Simulation summary

* anion-site P-doped (2.08%) layered hexagonal Al0.67Sc0.33N, constrained flat, zero stress, one Al32Sc16PN47 special quasirandom structure (SQS): r2SCAN+rVV10 effective coordination number of P 5.0, mean interatomic distance from P to its bonded neighbors 2.278 angstrom